Relaxed structures from a DFT study of a regular Hf-O bond near the interface of HfO2 on Si(001)

They can include metastable forms and reference structures, such as a clean host or a free molecule. Learned potentials proposed many of the starting structures, and made any amorphous part.

A reaction's end (H6Hf39O91Si104), relaxed in r2SCAN:
240
Lattice="10.8885 0 0 0 10.8885 0 -0.3885 -0.5417 31.6355" pbc="T T T"
O 1.33 9.336 0.156
O 1.204 4.146 0.259
Si 7.649 8.368 0.38
Si 0.16 10.464 0.408
Si 5.37 10.702 0.423
Si 2.403 3.055 0.538
Si 10.87 5.174 0.647
Si 7.45 3.164 0.726
Si 5.83 4.956 0.726
Si 2.395 8.204 0.674
Si 1.238 1.297 1.674
Si 9.332 9.458 1.696
Si 6.547 1.321 1.837
Si 9.312 4.004 1.918
Si 3.978 4.082 1.922
Si 6.705 6.779 1.888
Si 3.937 9.482 1.862
Si 1.147 6.731 1.959
Si 8.022 -0.036 3.106
Si 10.733 2.584 3.14
Si 2.562 -0.004 3.161
Si 5.29 8.109 3.215
Si 10.638 8.132 3.196
Si 5.226 2.639 3.276
Si 2.593 5.424 3.262
Si 8.061 5.453 3.285
Si 9.366 1.284 4.534
Si 1.201 3.996 4.521
Si 1.169 9.505 4.508
Si 6.675 9.496 4.517
Si 3.885 1.292 4.615
Si 6.638 4.045 4.562
Si 3.923 6.787 4.608
Si 9.394 6.782 4.646
Si 5.301 -0.064 5.907
Si 10.713 -0.056 5.913
Si 2.537 2.671 5.94
Si 8.016 2.67 5.894
Si 5.28 5.401 5.938
Si 10.769 5.377 5.919
Si 2.53 8.15 5.906
Si 7.998 8.148 5.933
Si 1.174 1.311 7.28
Si 6.654 1.309 7.271
Si 3.915 4.033 7.293
Si 9.379 4.03 7.257
Si 1.218 6.753 7.29
Si 6.647 6.775 7.28
Si 3.921 9.479 7.261
Si 9.365 9.484 7.299
Si 2.566 -0.042 8.606
Si 5.297 2.673 8.634
Si 10.72 2.68 8.638
Si 8.029 5.408 8.604
Si 5.264 8.113 8.631
Si 10.726 8.109 8.642
Si 8.004 -0.046 8.657
Si 2.566 5.39 8.665
Si 3.904 1.318 9.977
Si 9.371 1.328 10.004
Si 1.183 4.028 10.024
Si 6.684 4.054 9.966
Si 3.952 6.733 10.014
Si 9.374 6.739 10.007
Si 1.229 9.475 9.969
Si 6.614 9.473 9.999
Si -0.117 -0.033 11.317
Si 5.251 -0.029 11.342
Si 2.575 8.102 11.329
Si 7.959 8.068 11.336
Si 2.558 2.663 11.369
Si 8.042 2.731 11.351
Si 5.323 5.36 11.363
Si 10.728 5.394 11.404
Si 6.589 1.423 12.631
Si 9.36 9.476 12.566
Si 3.946 4.007 12.717
Si 1.259 6.745 12.726
Si 3.901 9.466 12.694
Si 1.21 1.308 12.757
Si 9.385 4.045 12.813
Si 6.655 6.689 12.777
Si 8.016 0.043 13.797
Si 10.676 8.111 13.939
Si 5.273 8.115 14.037
Si 2.549 -0.102 14.096
Si 5.229 2.64 14.147
Si 2.673 5.391 14.105
Si -0.042 2.739 14.166
Si 7.97 5.322 14.236
Si 6.749 9.538 15.123
Si 9.284 1.352 15.253
Si 9.501 6.706 15.414
Si 1.108 9.418 15.369
Si 3.945 1.133 15.518
Si 3.958 6.845 15.532
Si 1.467 3.995 15.58
Si 6.508 3.992 15.662
Si 8.193 8.332 16.429
Si 10.366 -0.245 16.526
Si 1.995 7.643 16.601
Si 5.613 -0.09 16.722
Si 0.406 5.808 16.688
Si 7.703 2.252 16.755
Si 3.207 2.811 17.016
Si 5.146 5.451 17.079
O 9.24 9.506 17.186
O 6.824 0.925 17.254
O 4.834 2.632 17.431
O 7.064 7.732 17.389
O 3.658 4.657 17.655
H 2.912 5.266 17.78
H 8.403 2.791 17.949
O 10.643 0.478 17.991
H 2.215 8.079 18.002
O 5.046 9.895 18.016
O 0.059 5.438 18.236
H 5.338 2.915 18.258
O 2.471 2.397 18.435
O 5.74 5.933 18.531
Hf 5.974 8.054 19.053
Hf 9.266 10.276 19.259
Hf 1.016 1.448 19.475
O 7.696 9.102 19.466
O 1.683 10.338 19.544
O 3.866 7.891 19.61
O 5.896 3.319 19.687
Hf 3.667 10.012 19.729
O 10.583 2.881 19.809
O 8.606 6.23 19.839
O 8.109 0.925 19.887
Hf 10.113 4.901 19.952
O 4.472 1.026 20.082
Hf 3.979 3.164 20.311
O 10.121 8.785 20.264
Hf 6.806 5.036 20.433
O 2.485 4.538 20.53
O 8.478 3.829 20.633
O 5.424 9.592 20.705
O 10.487 0.418 20.774
O 6.534 7.172 20.775
Hf 6.349 0.576 20.871
O 2.104 1.956 21.117
O 4.807 5.087 21.128
Hf 3.304 6.61 21.164
Hf 8.414 7.884 21.169
Hf 9.169 2.061 21.362
O 0.331 5.303 21.541
Hf 0.838 9.61 21.481
O 1.493 7.667 21.6
O 2.921 10.079 21.656
O 7.534 9.97 21.936
O 7.234 1.937 22.13
O 4.146 2.837 22.305
Hf 1.613 3.819 22.306
O 9.121 6.369 22.421
O 4.37 7.623 22.398
O 6.9 4.967 22.504
O -0.26 2.841 22.575
O 5.245 0.376 22.731
Hf 3.211 0.867 22.769
O 10.116 8.752 22.801
Hf 5.649 9.038 22.849
O 3.01 5.402 22.964
Hf 0.14 6.787 23.014
O 1.025 -0.26 23.288
Hf 5.035 4.537 23.27
O 7.417 7.999 23.27
O 9.169 0.799 23.394
O 2.022 2.261 23.686
Hf 8.593 9.78 23.759
Hf 7.828 6.029 24.026
Hf 0.185 1.481 24.093
Hf 6.764 1.498 24.082
O 0.833 5.051 24.064
O 6.1 3.293 24.431
O 1.616 7.734 24.365
O 3.271 -0.25 24.521
O 5.721 6.026 24.534
O 6.683 10.366 24.546
O 9.922 6.682 24.848
O 4.936 8.602 24.797
Hf 2.605 5.989 24.964
O 3.681 4.24 25.125
O 8.543 4.452 25.213
Hf 1.642 9.581 25.298
O 0.237 2.865 25.546
O 5.079 1.384 25.559
O 8.912 9.633 25.716
O 0.696 0.404 25.808
O 7.994 1.527 25.757
Hf 10.501 4.807 25.778
O 7.637 7.071 25.858
Hf 4.779 10.313 25.916
Hf 5.661 7.266 26.145
Hf 4.342 2.993 26.474
O 3.64 6.835 26.506
O 1.395 5.654 26.554
Hf 9.402 7.773 26.594
Hf 7.757 3.304 26.809
O 0.352 8.693 26.769
O 3.052 9.498 26.807
O 5.902 4.212 26.912
O 6.217 9.211 27.073
Hf 7.992 -0.117 27.3
O 9.737 3.381 27.35
Hf 0.446 1.833 27.373
O 2.468 2.711 27.375
O 9.874 5.992 27.516
O 4.479 0.359 27.937
O 9.795 0.503 27.884
O 7.057 1.714 27.989
Hf 2.301 6.673 28.133
O 6.105 6.747 28.14
O 8.874 8.906 28.224
O 1.415 0.229 28.557
O 7.805 4.329 28.738
O 3.642 5.299 28.705
Hf -0.082 9.73 28.706
O 4.712 2.966 28.778
Hf 3.118 9.941 28.822
Hf 5.84 4.899 28.895
Hf 10.037 4.62 29.025
O 1.643 8.476 29.024
O 0.485 2.982 29.106
O 6.936 -0.413 29.195
Hf 2.458 3.637 29.187
O 1.16 5.377 29.188
Hf 6.379 8.503 29.201
Hf 5.628 1.185 29.289
O 4.395 8.479 29.261
O 7.507 7.352 30.488
O 10.199 10.234 30.531
O 4.434 -0.021 30.653
O 2.765 2.408 30.733
O 5.353 4.86 30.809
H 7.26 2.288 30.876
O 9.752 5.104 30.924
H 2.652 6.984 31.149
O 6.104 9.015 31.565

A reaction's end (H6Hf39O91Si104), relaxed in r2SCAN:
240
Lattice="10.8885 0 0 0 10.8885 0 -0.3885 -0.5417 31.6355" pbc="T T T"
O 1.328 9.348 0.155
O 1.195 4.148 0.263
Si 7.638 8.375 0.38
Si 0.158 10.477 0.401
Si 5.357 10.701 0.424
Si 2.404 3.069 0.54
Si 10.869 5.185 0.648
Si 7.443 3.175 0.726
Si 5.827 4.97 0.72
Si 2.39 8.215 0.681
Si 1.233 1.311 1.673
Si 9.323 9.474 1.688
Si 6.534 1.332 1.831
Si 9.303 4.02 1.916
Si 3.973 4.103 1.922
Si 6.694 6.79 1.891
Si 3.926 9.495 1.873
Si 1.139 6.744 1.963
Si 8.011 -0.022 3.102
Si 10.725 2.6 3.139
Si 2.55 0.013 3.167
Si 5.282 8.121 3.222
Si 10.626 8.149 3.193
Si 5.217 2.654 3.273
Si 2.585 5.441 3.266
Si 8.052 5.467 3.286
Si 9.352 1.301 4.533
Si 1.19 4.014 4.524
Si 1.154 9.522 4.509
Si 6.664 9.514 4.52
Si 3.873 1.313 4.618
Si 6.627 4.06 4.563
Si 3.91 6.803 4.616
Si 9.381 6.802 4.646
Si 5.289 -0.042 5.91
Si 10.698 -0.038 5.915
Si 2.525 2.693 5.944
Si 8.003 2.688 5.896
Si 5.269 5.414 5.942
Si 10.757 5.399 5.92
Si 2.516 8.17 5.909
Si 7.986 8.167 5.936
Si 1.16 1.331 7.28
Si 6.638 1.331 7.278
Si 3.902 4.053 7.303
Si 9.365 4.052 7.257
Si 1.201 6.777 7.295
Si 6.631 6.795 7.28
Si 3.905 9.502 7.263
Si 9.351 9.504 7.306
Si 2.549 -0.02 8.611
Si 10.709 2.704 8.636
Si 8.011 5.428 8.604
Si 5.249 8.135 8.629
Si 7.988 -0.024 8.662
Si 5.277 2.688 8.651
Si 2.557 5.422 8.669
Si 10.71 8.132 8.654
Si 3.883 1.327 10
Si 9.358 1.355 10.002
Si 1.177 4.053 10.015
Si 6.66 4.084 9.971
Si 3.932 6.775 10.025
Si 9.35 6.759 10.012
Si 1.21 9.506 9.981
Si 6.592 9.496 9.999
Si -0.135 0.003 11.327
Si 8.019 2.752 11.343
Si 7.932 8.095 11.337
Si 5.226 -0.032 11.367
Si 2.54 2.692 11.377
Si 5.302 5.398 11.369
Si 10.721 5.413 11.39
Si 2.561 8.149 11.351
Si 6.577 1.431 12.622
Si 9.336 9.503 12.559
Si 3.934 4.036 12.723
Si 1.237 6.773 12.713
Si 1.189 1.349 12.775
Si 9.376 4.063 12.788
Si 6.621 6.734 12.79
Si 3.885 9.48 12.769
Si 7.986 0.052 13.805
Si 10.665 8.154 13.92
Si 2.537 -0.023 14.14
Si 5.266 2.696 14.135
Si 2.645 5.423 14.092
Si 5.215 8.079 14.135
Si -0.111 2.747 14.185
Si 7.997 5.375 14.181
Si 6.685 9.589 15.144
Si 9.233 1.339 15.3
Si 9.467 6.766 15.388
Si 1.092 9.455 15.352
Si 3.951 1.266 15.541
Si 1.341 4.113 15.547
Si 6.598 4.047 15.588
Si 3.909 6.734 15.642
Si 8.126 8.344 16.418
Si 10.327 -0.271 16.538
Si 1.948 7.686 16.599
Si 5.556 -0.026 16.742
Si 0.333 5.901 16.718
Si 7.665 2.307 16.775
Si 2.955 2.924 16.89
Si 5.138 5.185 17.109
O 9.189 9.49 17.193
O 6.622 1.116 17.316
O 7.008 7.654 17.338
O 4.199 3.845 17.526
H 2.143 8.314 17.928
O 10.613 0.42 18.014
H 8.361 2.841 17.973
O 5.023 9.882 17.973
O -0.105 5.42 18.203
O 2.377 2.332 18.311
O 2.698 5.875 18.33
O 5.748 5.746 18.533
H 3.084 6.699 18.694
Hf 5.997 8.003 19.027
H 2.393 5.308 19.078
Hf 9.251 10.221 19.297
O 7.727 8.985 19.423
Hf 1.003 1.396 19.461
O 3.915 7.891 19.597
O 1.681 10.295 19.556
Hf 3.686 10.002 19.706
O 10.588 2.841 19.801
O 8.1 0.887 19.876
O 4.352 1.049 19.936
O 8.564 6.157 19.87
Hf 10.099 4.862 19.968
O 5.985 3.003 20.062
Hf 3.96 3.121 20.216
O 10.121 8.737 20.315
Hf 6.816 4.957 20.44
O 2.45 4.472 20.496
O 8.499 3.773 20.649
O 5.492 9.72 20.637
O 10.491 0.373 20.782
Hf 6.274 0.872 20.78
O 6.505 7.131 20.752
O 2.089 1.921 21.09
O 4.795 5.058 21.056
Hf 3.377 6.646 21.23
Hf 8.379 7.845 21.177
Hf 9.218 2.008 21.375
O 0.35 5.284 21.539
Hf 0.869 9.582 21.483
O 1.538 7.646 21.599
O 2.967 10.059 21.643
O 7.618 9.923 21.905
O 7.326 1.932 22.186
O 4.056 2.863 22.252
Hf 1.647 3.79 22.294
O 9.144 6.351 22.428
O 4.437 7.692 22.384
O 6.897 4.952 22.492
O -0.226 2.822 22.571
O 5.255 0.47 22.658
Hf 3.2 0.859 22.758
Hf 5.723 9.155 22.782
O 3.04 5.422 22.947
O 10.2 8.739 22.862
Hf 0.167 6.763 23.008
Hf 5.029 4.508 23.238
O 7.429 7.974 23.248
O 1.087 -0.245 23.267
O 9.232 0.768 23.41
O 2.042 2.256 23.696
Hf 8.642 9.755 23.728
Hf 7.838 6.012 24.021
Hf 0.214 1.473 24.104
Hf 6.806 1.487 24.099
O 0.865 5.036 24.066
O 6.033 3.253 24.404
O 1.653 7.721 24.359
O 6.688 10.356 24.447
O 3.31 -0.256 24.508
O 5.727 5.995 24.518
O 9.944 6.659 24.848
O 4.982 8.602 24.774
Hf 2.624 5.977 24.969
O 3.682 4.226 25.105
O 8.552 4.426 25.218
Hf 1.67 9.569 25.282
O 5.137 1.346 25.597
O 0.256 2.858 25.552
O 8.878 9.62 25.714
O 0.733 0.395 25.806
O 8.01 1.512 25.774
Hf 10.519 4.803 25.777
O 7.657 7.051 25.842
Hf 4.79 10.283 25.916
Hf 5.68 7.258 26.104
Hf 4.381 2.984 26.441
O 3.665 6.832 26.497
O 1.417 5.652 26.56
Hf 9.416 7.772 26.581
O 0.36 8.701 26.742
Hf 7.799 3.29 26.848
O 3.062 9.491 26.802
O 5.94 4.188 26.903
O 6.242 9.207 27.064
Hf 8.016 -0.134 27.32
Hf 0.482 1.826 27.374
O 2.508 2.695 27.361
O 9.775 3.383 27.363
O 9.896 5.993 27.516
O 9.825 0.498 27.876
O 4.499 0.334 27.95
O 7.095 1.701 28.02
Hf 2.341 6.675 28.133
O 6.127 6.736 28.117
O 8.904 8.9 28.224
O 1.439 0.224 28.561
O 7.831 4.325 28.745
O 3.679 5.291 28.687
Hf -0.063 9.722 28.702
O 4.739 2.954 28.775
Hf 3.131 9.937 28.829
Hf 5.864 4.894 28.887
Hf 10.089 4.628 29.027
O 1.649 8.469 29.015
O 0.53 2.98 29.101
O 6.943 -0.439 29.204
Hf 2.504 3.628 29.172
O 1.202 5.376 29.192
O 4.382 8.437 29.24
Hf 6.368 8.482 29.187
Hf 5.646 1.17 29.293
O 7.493 7.351 30.489
O 10.207 10.245 30.521
O 4.42 -0.043 30.643
O 2.782 2.423 30.743
O 5.363 4.869 30.8
H 7.26 2.298 30.878
O 9.768 5.123 30.918
H 2.654 6.995 31.161
O 6.085 9.011 31.571

A reaction's end (H6Hf39O91Si104), relaxed in r2SCAN:
240
Lattice="10.8885 0 0 0 10.8885 0 -0.3885 -0.5417 31.6355" pbc="T T T"
O 1.334 9.361 0.16
O 1.191 4.158 0.273
Si 7.644 8.389 0.388
Si 0.159 10.486 0.399
Si 5.367 10.718 0.427
Si 2.403 3.081 0.542
Si 10.866 5.197 0.647
Si 7.448 3.188 0.731
Si 5.829 4.981 0.721
Si 2.396 8.228 0.684
Si 1.231 1.324 1.673
Si 9.328 9.487 1.695
Si 6.537 1.348 1.84
Si 9.303 4.037 1.923
Si 3.973 4.117 1.923
Si 6.694 6.804 1.893
Si 3.93 9.512 1.873
Si 1.138 6.758 1.962
Si 8.014 -0.006 3.107
Si 10.726 2.615 3.141
Si 2.551 0.028 3.167
Si 5.282 8.137 3.223
Si 10.629 8.163 3.197
Si 5.218 2.671 3.277
Si 2.585 5.456 3.265
Si 8.051 5.483 3.291
Si 9.353 1.318 4.536
Si 1.189 4.03 4.524
Si 1.155 9.539 4.511
Si 6.664 9.531 4.521
Si 3.872 1.331 4.62
Si 6.625 4.078 4.567
Si 3.909 6.82 4.616
Si 9.38 6.819 4.649
Si 5.289 -0.025 5.911
Si 10.698 -0.021 5.916
Si 2.524 2.711 5.946
Si 8.002 2.705 5.898
Si 5.267 5.433 5.944
Si 10.756 5.415 5.922
Si 2.516 8.187 5.91
Si 7.985 8.185 5.939
Si 1.159 1.349 7.281
Si 6.636 1.351 7.279
Si 3.898 4.074 7.304
Si 9.363 4.07 7.259
Si 1.2 6.795 7.296
Si 6.628 6.814 7.281
Si 3.904 9.521 7.263
Si 9.349 9.523 7.307
Si 2.547 -0.002 8.611
Si 5.274 2.709 8.649
Si 10.706 2.721 8.637
Si 8.009 5.448 8.604
Si 5.246 8.156 8.63
Si 7.986 -0.003 8.663
Si 2.554 5.444 8.673
Si 10.708 8.151 8.653
Si 3.881 1.348 9.997
Si 9.355 1.375 10.006
Si 1.172 4.073 10.017
Si 6.654 4.107 9.969
Si 3.929 6.8 10.029
Si 9.347 6.78 10.011
Si 1.207 9.526 9.98
Si 6.589 9.517 10
Si -0.137 0.019 11.329
Si 8.012 2.776 11.34
Si 7.929 8.116 11.336
Si 5.224 -0.008 11.367
Si 2.537 2.712 11.374
Si 5.301 5.424 11.371
Si 10.714 5.433 11.391
Si 2.556 8.174 11.357
Si 6.574 1.456 12.622
Si 9.33 9.523 12.561
Si 3.931 4.058 12.716
Si 1.232 6.79 12.714
Si 1.187 1.37 12.772
Si 9.361 4.088 12.788
Si 6.621 6.761 12.794
Si 3.88 9.511 12.771
Si 7.985 0.079 13.804
Si 10.653 8.165 13.921
Si 2.545 0.019 14.149
Si 5.262 2.726 14.13
Si 2.642 5.437 14.09
Si 5.22 8.118 14.13
Si -0.127 2.763 14.169
Si 7.988 5.398 14.195
Si 6.676 9.633 15.146
Si 9.23 1.365 15.302
Si 1.071 9.497 15.33
Si 9.446 6.798 15.413
Si 1.315 4.121 15.53
Si 3.952 1.327 15.556
Si 6.58 4.069 15.599
Si 3.923 6.756 15.622
Si 8.099 8.383 16.43
Si 10.317 -0.244 16.55
Si 1.954 7.711 16.511
Si 5.551 0.024 16.748
Si 0.325 5.907 16.709
Si 7.671 2.343 16.782
Si 2.917 2.968 16.91
Si 5.133 5.232 17.12
O 9.18 9.517 17.188
O 6.629 1.157 17.315
O 6.966 7.689 17.321
O 4.061 4.006 17.551
H 2.16 8.319 17.862
O 10.619 0.432 18.019
H 8.375 2.885 17.972
O 5.015 9.941 17.963
O 2.375 2.322 18.315
O 0.08 5.45 18.263
O 5.744 5.777 18.538
H 2.537 7.028 18.6
H 1.691 5.713 18.875
O 2.549 6.159 19.035
Hf 6.002 8.022 19.061
Hf 9.265 10.227 19.308
O 7.761 8.975 19.412
Hf 1.018 1.387 19.496
O 1.683 10.277 19.548
O 3.98 7.989 19.59
Hf 3.694 10.009 19.715
O 10.582 2.827 19.799
O 8.585 6.13 19.821
O 8.108 0.889 19.884
O 4.373 1.059 19.961
O 6.009 3.015 20.042
Hf 10.102 4.84 20.003
Hf 3.973 3.109 20.254
O 10.151 8.726 20.286
Hf 6.831 4.948 20.448
O 2.442 4.356 20.609
O 5.536 9.739 20.617
O 8.514 3.769 20.701
O 10.495 0.359 20.793
Hf 6.282 0.86 20.794
O 6.548 7.129 20.763
O 4.796 5.03 21.038
O 2.091 1.849 21.131
Hf 3.301 6.541 21.099
Hf 8.418 7.852 21.18
Hf 9.22 1.986 21.401
O 0.355 5.264 21.549
Hf 0.878 9.557 21.486
O 1.521 7.629 21.603
O 2.971 10.041 21.649
O 7.647 9.88 21.888
O 7.324 1.92 22.203
O 4.093 2.823 22.284
O 4.416 7.649 22.271
Hf 1.652 3.756 22.362
O 9.137 6.315 22.406
O 6.886 4.934 22.494
O -0.221 2.795 22.591
O 5.266 0.423 22.666
Hf 5.693 9.056 22.732
Hf 3.222 0.829 22.768
O 10.161 8.701 22.826
O 3.046 5.424 22.937
Hf 0.16 6.749 23.006
Hf 5.019 4.507 23.236
O 1.065 -0.306 23.296
O 7.425 7.945 23.254
O 9.237 0.74 23.401
O 2.052 2.202 23.727
Hf 8.616 9.736 23.73
Hf 7.838 5.994 24.016
Hf 0.212 1.429 24.116
Hf 6.779 1.471 24.106
O 0.869 5.02 24.07
O 6.015 3.246 24.43
O 1.633 7.708 24.358
O 3.303 -0.294 24.51
O 5.729 5.978 24.519
O 6.694 10.34 24.469
O 4.976 8.567 24.746
O 9.937 6.64 24.841
Hf 2.627 5.981 24.954
O 3.665 4.218 25.09
O 8.553 4.408 25.212
Hf 1.665 9.549 25.284
O 5.112 1.323 25.576
O 0.248 2.835 25.55
O 8.897 9.602 25.716
O 0.735 0.372 25.824
O 8.007 1.503 25.765
Hf 10.519 4.783 25.774
O 7.657 7.028 25.846
Hf 4.801 10.254 25.89
Hf 5.682 7.239 26.103
Hf 4.381 2.977 26.414
O 1.415 5.642 26.548
O 3.667 6.815 26.495
Hf 9.416 7.754 26.581
Hf 7.793 3.282 26.839
O 0.365 8.671 26.757
O 3.074 9.458 26.8
O 5.931 4.182 26.902
O 6.241 9.182 27.053
Hf 8.019 -0.144 27.306
Hf 0.482 1.813 27.376
O 2.509 2.686 27.352
O 9.77 3.365 27.363
O 9.896 5.972 27.513
O 4.502 0.32 27.934
O 9.824 0.481 27.875
O 7.093 1.693 28.005
Hf 2.325 6.66 28.119
O 6.125 6.725 28.119
O 8.901 8.88 28.224
O 1.441 0.208 28.563
O 7.825 4.315 28.742
O 3.672 5.288 28.688
Hf -0.062 9.707 28.701
O 4.733 2.946 28.776
Hf 3.136 9.919 28.81
Hf 5.857 4.883 28.884
Hf 10.084 4.611 29.025
O 1.655 8.453 29.018
O 0.53 2.966 29.102
O 6.949 -0.446 29.188
Hf 2.506 3.618 29.162
O 1.196 5.361 29.185
Hf 6.385 8.475 29.179
Hf 5.64 1.159 29.274
O 4.407 8.452 29.266
O 7.502 7.36 30.501
O 10.203 10.239 30.519
O 4.438 -0.022 30.651
O 2.779 2.431 30.748
O 5.363 4.872 30.801
H 7.271 2.308 30.888
O 9.765 5.122 30.915
H 2.66 7.003 31.168
O 6.101 9.03 31.588

A reaction's end (H6Hf39O91Si104), relaxed in r2SCAN:
240
Lattice="10.8885 0 0 0 10.8885 0 -0.3885 -0.5417 31.6355" pbc="T T T"
O 1.339 9.356 0.16
O 1.197 4.153 0.266
Si 7.646 8.383 0.382
Si 0.161 10.477 0.402
Si 5.367 10.71 0.432
Si 2.407 3.074 0.534
Si 10.87 5.189 0.647
Si 7.449 3.18 0.725
Si 5.829 4.974 0.716
Si 2.398 8.219 0.682
Si 1.238 1.315 1.669
Si 9.331 9.476 1.694
Si 6.543 1.339 1.837
Si 9.307 4.024 1.918
Si 3.978 4.105 1.919
Si 6.699 6.794 1.888
Si 3.934 9.499 1.875
Si 1.143 6.748 1.961
Si 8.02 -0.017 3.105
Si 10.73 2.603 3.138
Si 2.555 0.017 3.166
Si 5.288 8.124 3.223
Si 10.633 8.152 3.196
Si 5.223 2.66 3.274
Si 2.59 5.444 3.263
Si 8.055 5.471 3.286
Si 9.36 1.305 4.535
Si 1.195 4.018 4.521
Si 1.161 9.526 4.51
Si 6.671 9.518 4.519
Si 3.879 1.318 4.617
Si 6.632 4.065 4.565
Si 3.916 6.806 4.615
Si 9.387 6.805 4.646
Si 5.295 -0.039 5.909
Si 10.705 -0.035 5.916
Si 2.531 2.697 5.942
Si 8.009 2.692 5.896
Si 5.274 5.418 5.943
Si 10.763 5.402 5.918
Si 2.522 8.172 5.909
Si 7.993 8.171 5.936
Si 1.169 1.334 7.279
Si 6.645 1.335 7.277
Si 3.905 4.057 7.303
Si 9.372 4.056 7.256
Si 1.206 6.779 7.295
Si 6.637 6.799 7.278
Si 3.913 9.505 7.261
Si 9.357 9.507 7.306
Si 2.556 -0.018 8.61
Si 5.281 2.691 8.648
Si 10.717 2.707 8.632
Si 8.018 5.433 8.602
Si 5.257 8.14 8.628
Si 7.995 -0.02 8.662
Si 2.561 5.425 8.673
Si 10.716 8.134 8.653
Si 3.891 1.328 9.998
Si 9.369 1.359 9.998
Si 1.181 4.052 10.02
Si 6.664 4.089 9.965
Si 3.939 6.783 10.023
Si 9.354 6.762 10.012
Si 1.218 9.507 9.978
Si 6.601 9.498 10.002
Si -0.126 0.003 11.322
Si 8.026 2.757 11.332
Si 7.94 8.098 11.343
Si 5.234 -0.03 11.368
Si 2.547 2.688 11.378
Si 5.308 5.407 11.364
Si 10.722 5.415 11.391
Si 2.57 8.155 11.353
Si 6.594 1.433 12.612
Si 9.348 9.51 12.561
Si 3.942 4.041 12.711
Si 1.244 6.773 12.708
Si 1.198 1.339 12.777
Si 9.367 4.067 12.785
Si 6.62 6.741 12.795
Si 3.89 9.489 12.776
Si 7.996 0.057 13.806
Si 10.682 8.161 13.917
Si 5.283 2.704 14.111
Si 2.645 5.414 14.085
Si 5.222 8.093 14.143
Si 2.553 -0.016 14.164
Si -0.119 2.737 14.161
Si 7.992 5.383 14.188
Si 6.693 9.603 15.15
Si 9.25 1.336 15.303
Si 9.471 6.783 15.375
Si 1.106 9.443 15.373
Si 3.986 1.305 15.534
Si 1.322 4.092 15.517
Si 6.594 4.035 15.593
Si 3.904 6.73 15.632
Si 8.136 8.358 16.423
Si 10.346 -0.268 16.556
Si 1.947 7.656 16.616
Si 5.574 0.005 16.747
Si 0.299 5.853 16.702
Si 7.695 2.321 16.782
Si 2.922 2.924 16.881
Si 5.133 5.197 17.098
O 9.203 9.495 17.193
O 6.648 1.138 17.315
O 7.018 7.671 17.339
O 4.017 4.006 17.582
O 10.628 0.423 18.025
H 8.391 2.869 17.972
H 2.197 8.222 17.96
O 5.04 9.93 17.977
O -0.189 5.299 18.136
O 2.387 2.19 18.24
O 5.725 5.778 18.51
H 2.834 6.277 18.569
Hf 6.006 8.04 19.037
O 2.253 6.162 19.325
Hf 9.274 10.233 19.306
O 7.742 9.01 19.439
Hf 1.016 1.404 19.498
H 2.185 5.145 19.599
O 3.988 7.996 19.592
O 1.679 10.279 19.563
Hf 3.688 10.019 19.719
O 10.551 2.815 19.812
O 8.115 0.906 19.87
O 8.587 6.168 19.853
O 4.419 1.058 19.954
O 6.032 3.066 20.012
Hf 10.112 4.855 19.976
Hf 4.025 3.071 20.205
O 10.138 8.73 20.3
O 2.269 4.042 20.369
Hf 6.807 4.979 20.425
O 8.509 3.811 20.693
O 6.522 7.131 20.734
O 5.518 9.741 20.655
O 10.467 0.361 20.791
Hf 6.323 0.81 20.809
O 4.688 5.067 20.98
O 2.03 1.693 21.194
Hf 3.341 6.737 21.186
Hf 8.408 7.838 21.166
Hf 9.217 2.019 21.381
O 0.422 5.299 21.509
Hf 0.873 9.602 21.488
O 1.527 7.693 21.672
O 2.992 10.027 21.66
O 7.603 9.98 21.918
O 7.323 1.942 22.195
O 4.001 2.868 22.233
Hf 1.65 3.724 22.298
O 9.14 6.31 22.411
O 4.465 7.717 22.368
O 6.833 4.975 22.465
O -0.218 2.818 22.584
O 5.252 0.482 22.686
Hf 3.194 0.829 22.784
O 10.151 8.719 22.829
Hf 5.722 9.166 22.796
O 2.991 5.432 22.88
Hf 0.159 6.754 22.998
Hf 4.976 4.535 23.204
O 7.434 7.98 23.224
O 1.074 -0.289 23.31
O 9.239 0.771 23.414
O 2.047 2.231 23.739
Hf 8.636 9.764 23.726
Hf 7.816 6.013 24.007
Hf 0.211 1.453 24.12
Hf 6.778 1.494 24.102
O 0.842 5.025 24.063
O 5.947 3.244 24.367
O 1.621 7.716 24.376
O 3.3 -0.281 24.537
O 5.706 5.99 24.507
O 6.687 10.362 24.471
O 9.92 6.654 24.839
O 4.981 8.599 24.783
Hf 2.589 5.974 24.945
O 3.648 4.237 25.061
O 8.519 4.421 25.207
Hf 1.659 9.557 25.298
O 5.125 1.34 25.616
O 0.226 2.848 25.556
O 8.886 9.626 25.712
O 0.727 0.386 25.827
O 7.989 1.526 25.773
Hf 10.493 4.798 25.765
O 7.636 7.055 25.822
Hf 4.783 10.276 25.935
Hf 5.659 7.244 26.102
Hf 4.365 3.002 26.4
O 1.392 5.643 26.546
O 3.641 6.816 26.48
Hf 9.397 7.77 26.573
O 0.35 8.68 26.761
O 3.058 9.466 26.824
Hf 7.786 3.293 26.86
O 5.923 4.195 26.885
O 6.239 9.201 27.07
Hf 8.003 -0.13 27.315
O 2.499 2.701 27.344
Hf 0.47 1.823 27.379
O 9.76 3.385 27.367
O 9.873 5.99 27.509
O 9.812 0.495 27.88
O 4.485 0.323 27.96
O 7.087 1.705 28.023
Hf 2.312 6.674 28.11
O 6.113 6.736 28.115
O 8.885 8.897 28.219
O 1.428 0.218 28.569
O 7.807 4.329 28.748
O 3.659 5.301 28.68
Hf -0.075 9.717 28.7
O 4.724 2.959 28.762
Hf 3.122 9.926 28.841
Hf 5.84 4.894 28.88
Hf 10.081 4.631 29.024
O 1.641 8.46 29.023
O 0.523 2.981 29.101
O 6.936 -0.431 29.202
Hf 2.498 3.629 29.157
O 1.185 5.376 29.18
Hf 6.377 8.486 29.183
Hf 5.63 1.173 29.289
O 4.396 8.454 29.268
O 7.501 7.359 30.492
O 10.199 10.232 30.523
O 4.425 -0.025 30.661
O 2.78 2.431 30.735
O 5.352 4.87 30.797
H 7.269 2.299 30.881
O 9.764 5.121 30.918
H 2.661 6.997 31.163
O 6.099 9.023 31.584
